Calculated properties

(0001) face of ruthenium with 25% of its hcp hollows filled by oxygen in a 2×2 superstructure, surface Ru atom (bonded to H and 9 Ru, and to Si of the adsorbate; 1.1 Å below the adsorbate-free surface's top heavy atom) beside reacted SiH2I2 (split into HISi (on O and Ru), H (on Ru) and I (on Ru)), coverage 0.99 per nm²
functional: PBEsol ΔSCF on r2SCAN+rVV10 geometries
remark: its lab check passed, but had no case like this; other products may be lower
binding energy Eb of the ruthenium 3d5/2 level with respect to the Fermi energy after calibration to one experimental line: 279.70 eV
Ru 3d5/2 BE shift from the substrate signal: -0.29 eV